crystal	space group	case	theory	remark	result
Ga2SeS	Pmn21	-	PBEsol	doubtful	average nearest-neighbour interatomic distance 2.393 Å; unit cell dimension b 9.805 Å; unit-cell parameter c 4.608 Å
WTiO4	Cmmm	-4.5% biaxial strain in the (100) plane, other dimensions held	PBE	-	average nearest-neighbour interatomic distance 1.917 Å; shortest O–neighbor distance in the first coordination shell 1.888 Å; distance from O to its farthest first-shell neighbor 1.974 Å
GeSi2O6	C2	+4.5% shear strain between [100] and [010]	PBE	-	average nearest-neighbour interatomic distance 1.645 Å; shortest Si–neighbor distance in the first coordination shell 1.627 Å; distance from Si to its farthest first-shell neighbor 1.639 Å
Mo3HfS8	P-6m2	at the lattice parameters of TiMo3S8	PBE+D3(BJ)	-	average nearest-neighbour interatomic distance 2.421 Å; average of the 6 shortest interatomic distances from the Hf site 2.473 Å
SnPb7Pt2	Cm	(001) biaxial strain, ε∥ = +1%, ε⊥ = 0	PBEsol	-	average nearest-neighbour interatomic distance 2.875 Å; shortest Pt–neighbor distance in the first coordination shell 2.755 Å; distance from Pt to its farthest first-shell neighbor 2.964 Å
BaCaF2Cl2	P4mm	+1.6% uniaxial strain along [001], other dimensions held	LDA	-	average nearest-neighbour interatomic distance 2.613 Å; shortest F–neighbor distance in the first coordination shell 2.356 Å; distance from F to its farthest first-shell neighbor 3.035 Å
Ti2NiCo3	Amm2	at the lattice parameters of Co3NiIn2	PBEsol	-	average nearest-neighbour interatomic distance 2.526 Å; average of the 12 shortest interatomic distances from the Ti site 2.710 Å
In3GaAsSb3	Pmm2	+1.8% shear strain between [100] and [010]	r²SCAN	-	average nearest-neighbour interatomic distance 2.721 Å; shortest Sb–neighbor distance in the first coordination shell 2.684 Å; distance from Sb to its farthest first-shell neighbor 2.814 Å